AM05 run on Sc6Zn2CO in Fm-3m (remark: doubtful: the cell and its end members may not have kept one structure) finished: ΔE_mix vs. Pm-3m Sc3ZnO and Pm-3m Sc3ZnC = -32.95 meV atom⁻¹